First-principles data

## amorphous InGaZnO4 (a-InGaZnO4), In atom (bonded to 6 O at 2.17 to 2.36 Å), quenched, defect-free, sample ID 1
LAK on r2SCAN geometries results
remark: such values missed their lab check, which had only other elements; a learned potential made the glass; the sign means little, as η is near 1
quadrupole coupling C_Q of ¹¹⁵In: 101 MHz